Simulation summary

Task: estimate the PET-OMat-S (machine-learned potential) result for Fe$_2$Ni$_9$Cu (P4/mmm, no. 123).
Answer: Voigt–Reuss–Hill shear modulus 91.67 GPa, isotropic Young's modulus in the Voigt–Reuss–Hill (VRH) scheme 235.2 GPa, c$_{11}$ 252.6 GPa, c$_{12}$ 142.8 GPa, c$_{13}$ 145.0 GPa and c$_{33}$ 252.6 GPa

Task: estimate the MACE-MPA-0 (machine-learned potential) result for IrRh$_2$Fe$_3$Co$_2$ (Fmmm, no. 69).
Answer: Voigt–Reuss–Hill shear modulus 81.65 GPa, isotropic Young's modulus in the Voigt–Reuss–Hill (VRH) scheme 213.6 GPa, Poisson's ratio (Hill) 0.308, longitudinal sound velocity v$_l$ (polycrystalline) 5.172 km/s, transverse elastic wave velocity in the polycrystal 2.726 km/s and Debye temperature from elastic wave velocities 386.8 K

Q: What does WC give for AuSb$_3$O$_6$ (P2/m, no. 10)?
A: The Voigt–Reuss–Hill shear modulus is 26.91 GPa, the isotropic Young's modulus in the Voigt–Reuss–Hill (VRH) scheme is 73.36 GPa, the Poisson's ratio (Hill) is 0.363, the longitudinal sound velocity v$_l$ (polycrystalline) is 4.119 km/s and the transverse elastic wave velocity in the polycrystal is 1.911 km/s.

Q: What does PET-MAD-S 1.6 (machine-learned potential) give for CaGeTe$_2$ (P4/mmm, no. 123)?
A: The Voigt–Reuss–Hill shear modulus is 29.28 GPa, the isotropic Young's modulus in the Voigt–Reuss–Hill (VRH) scheme is 72.05 GPa, the c$_{11}$ is 83.16 GPa, the c$_{12}$ is 41.49 GPa, the c$_{13}$ is 7.41 GPa and the c$_{33}$ is 122.2 GPa.

Task: estimate the PET-OMat-S (machine-learned potential) result for Ta$_3$Co$_7$NiAl (P3m1, no. 156).
Answer: Voigt–Reuss–Hill shear modulus 76.73 GPa, isotropic Young's modulus in the Voigt–Reuss–Hill (VRH) scheme 205.1 GPa, c$_{11}$ 355.7 GPa, c$_{12}$ 154.0 GPa, c$_{13}$ 127.4 GPa and c$_{33}$ 353.1 GPa

Task: estimate the PET-OMat-S (machine-learned potential) result for cubic NaTaO3 (Pm-3m).
Answer: Voigt–Reuss–Hill shear modulus 109.1 GPa, isotropic Young's modulus in the Voigt–Reuss–Hill (VRH) scheme 275.5 GPa, c$_{11}$ 435.6 GPa, c$_{12}$ 71.68 GPa, c$_{44}$ 76.51 GPa and Poisson's ratio (Hill) 0.262

Task: estimate the MACE-MPA-0 (machine-learned potential) result for InSbSe$_2$ (P4/mmm, no. 123) (remark: doubtful: the cell is unstable against strain in DFT).
Answer: Voigt–Reuss–Hill shear modulus 13.37 GPa, isotropic Young's modulus in the Voigt–Reuss–Hill (VRH) scheme 36.18 GPa, c$_{11}$ 60.28 GPa, c$_{12}$ 50.50 GPa, c$_{13}$ 15.05 GPa and c$_{33}$ 88.36 GPa

Q: What does MACE-MPA-0 (machine-learned potential) give for CrAu2 (I4/mmm)?
A: The Voigt–Reuss–Hill shear modulus is 37.08 GPa, the isotropic Young's modulus in the Voigt–Reuss–Hill (VRH) scheme is 100.5 GPa and the Poisson's ratio (Hill) is 0.355.

Task: estimate the PET-OMat-S (machine-learned potential) result for Pb4S3 (R-3m).
Answer: Voigt–Reuss–Hill shear modulus 10.70 GPa, isotropic Young's modulus in the Voigt–Reuss–Hill (VRH) scheme 29.30 GPa, c$_{11}$ 46.66 GPa, c$_{12}$ 26.24 GPa, c$_{13}$ 35.97 GPa and c$_{33}$ 54.94 GPa

Task: estimate the GFN1-xTB (tight binding) result for In$_3$PAs$_2$ (Pm, no. 6) (ordered, space group Pm, 44% unlike pairs).
Answer: Voigt–Reuss–Hill shear modulus 14.55 GPa, isotropic Young's modulus in the Voigt–Reuss–Hill (VRH) scheme 40.27 GPa, Poisson's ratio (Hill) 0.383, empirically estimated Vickers hardness 2.197 GPa, longitudinal sound velocity v$_l$ (polycrystalline) 3.819 km/s and transverse elastic wave velocity in the polycrystal 1.661 km/s

Q: What does PET-OMat-S (machine-learned potential) give for Ta$_2$Nb$_3$ (I4/mmm, no. 139)?
A: The Voigt–Reuss–Hill shear modulus is 13.08 GPa, the isotropic Young's modulus in the Voigt–Reuss–Hill (VRH) scheme is 38.27 GPa, the c$_{11}$ is 224.1 GPa, the c$_{12}$ is 150.1 GPa, the c$_{13}$ is 150.3 GPa and the c$_{33}$ is 224.8 GPa.

Task: estimate the SevenNet-l3i5 (machine-learned potential) result for CaBi2TiO6 (R3).
Answer: Voigt–Reuss–Hill shear modulus 31.04 GPa, isotropic Young's modulus in the Voigt–Reuss–Hill (VRH) scheme 82.27 GPa, c$_{11}$ 158.7 GPa, c$_{12}$ 103.6 GPa, c$_{13}$ 37.72 GPa and c$_{33}$ 90.96 GPa

Task: estimate the SevenNet-l3i5 (machine-learned potential) result for InGaMgS$_4$ (R3m, no. 160).
Answer: Voigt–Reuss–Hill shear modulus 17.07 GPa, isotropic Young's modulus in the Voigt–Reuss–Hill (VRH) scheme 47.10 GPa, c$_{11}$ 85.39 GPa, c$_{12}$ 56.90 GPa, c$_{13}$ 51.59 GPa and c$_{33}$ 97.15 GPa

Task: estimate the PET-OMat-S (machine-learned potential) result for Ir$_2$CoNiAl$_4$ (P4mm, no. 99).
Answer: Voigt–Reuss–Hill shear modulus 101.9 GPa, isotropic Young's modulus in the Voigt–Reuss–Hill (VRH) scheme 260.1 GPa, c$_{11}$ 305.9 GPa, c$_{12}$ 133.2 GPa, c$_{13}$ 146.6 GPa and c$_{33}$ 279.6 GPa

Q: What does GGA-PBEsol give for Hg$_3$ZnSTe$_3$ (R3m, no. 160)?
A: The Voigt–Reuss–Hill shear modulus is 15.12 GPa, the isotropic Young's modulus in the Voigt–Reuss–Hill (VRH) scheme is 40.91 GPa, the c$_{11}$ is 70.02 GPa, the c$_{12}$ is 35.21 GPa, the c$_{13}$ is 31.82 GPa and the c$_{33}$ is 79.85 GPa.

Task: estimate the SevenNet-0 (machine-learned potential) result for YCu$_2$BiO$_2$Se$_2$ (Cm, no. 8).
Answer: Voigt–Reuss–Hill shear modulus 23.86 GPa, isotropic Young's modulus in the Voigt–Reuss–Hill (VRH) scheme 64.81 GPa, Γ-point frequency of the computational cell's topmost phonon branch 497.1 cm-1, energy relative to the P4mm ordering 1.487 meV per atom, Poisson's ratio (Hill) 0.358 and longitudinal sound velocity v$_l$ (polycrystalline) 3.807 km/s